Computed values

Compound & Symmetry & Functional & Result \\
\hline
Ba2B6O9(OH)4 & P21 & r2SCAN shifted to the HSE06 gap & threshold energy for direct absorption of 1 per micrometer 7.88 eV; calculated optical absorption onset relative to Eg 0.65 eV; threshold energy for direct absorption of 10 per micrometer 8.55 eV; direct absorption coefficient at 589 nm 0.00 per μm; ideal solar conversion efficiency of a 0.5 micron thick PV cell without phonon-assisted absorption 0.0 % \\
C9H10AsNO4 & P-1 & r2SCAN+rVV10 & ΔE_hull 225 meV/atom; cohesive energy per atom 4.82 eV per atom; mass density 1.87 g/cm3 \\
BaCeCuTeS2 & Cmcm & r2SCAN+rVV10 shifted to the HSE06 gap & refractive index n (λ → ∞) 2.39; high-frequency dielectric constant 5.70; real part of the complex refractive index at 589 nm 2.53; long-wavelength refractive-index anisotropy 0.099; Δn at 589 nm 0.127; threshold energy for direct absorption of 1 per micrometer 2.83 eV \\
Al5Ca5Sn & P-6m2 & r2SCAN & shear modulus μ 27.6 GPa; modulus of elasticity 68.8 GPa; Poisson's ratio 0.25; mass density 2.71 g/cm3; hydrostatic bulk modulus 45.5 GPa; universal anisotropy 0.16 \\
MoRu & Cmmm & r2SCAN & magnitude of CQ(Ru) 34.4 MHz; max. NQR freq. (Ru) 9.90 MHz \\
PaRb3S8 & I-42m & r2SCAN+rVV10 & avg. Bader vol. (Rb) 28.0 Å³; avg. Bader vol. (Pa) 18.3 Å³; avg. Bader vol. (S) 30.8 Å³ \\
La5NS4 & R-3m & r2SCAN & shortest La–N distance 2.70 Å; shortest La–S distance 2.91 Å \\
AlCo4S8 & F-43m & r2SCAN & Co 3d projected DOS at the Fermi level (states/eV per Co atom) 1.09; Al 3p projected DOS at the Fermi level (states/eV per Al atom) 0.015; S 3p projected DOS at the Fermi level (states/eV per S atom) 0.57 \\
C12H18N4NiO3 & P-1 & r2SCAN+rVV10 & number of electrons in occupied 2p states per N atom 3.5; occupied N 2p band center relative to the valence band maximum -5.04 eV; number of electrons in occupied 1s states per H atom 0.6; occupied H 1s band center relative to the valence band maximum -5.91 eV; number of electrons in occupied 3d states per Ni atom 8.5; occupied Ni 3d band center relative to the valence band maximum -1.20 eV \\
CaY2ScSe4 & P2/m & r2SCAN & magnitude of CQ(Sc) 0.983 MHz; max. NQR freq. (Sc) 0.193 MHz \\
Ga8Mg2Zn & P4/mmm & r2SCAN & imaginary part of the interband dielectric function at 0.5 eV 176; imaginary part of the interband dielectric function at 0.75 eV 118; imaginary part of the interband dielectric function at 1 eV 67; imaginary part of the interband dielectric function at 1.25 eV 47; imaginary part of the interband dielectric function at 1.5 eV 43; imaginary part of the interband dielectric function at 2 eV 26 \\
CrTe2 & P63mc & r2SCAN+rVV10 & calculated bandgap energy 0.00 eV \\
AuO2Sr & Pmma & HSE06 & calculated bandgap energy 0.00 eV \\
Na3Cr3USe8 & R-3m & r2SCAN & mh* (ab plane) 2.5 m0 \\
Al7La6 & R-3m & r2SCAN & atomic volume 25.2 A^3/atom \\
FeNbP2 & Pnma & r2SCAN & elastic constant C44 128 GPa; elastic constant C55 89.7 GPa; elastic constant C66 153 GPa \\